Q: What does DFT-PBEsol give for the (100) surface of TaWO4 (space group Cmmm) (7.0 Å film) (remark: doubtful)?
A: The density of states within about 0.2 eV of the Fermi level is 0.651 states/eV per atom.

Task: estimate the HSE06@PBE result for the (100) surface of AlGa2NP2 (space group Imm2) (7.2 Å film).
Answer: calculated smallest direct gap 1.292 eV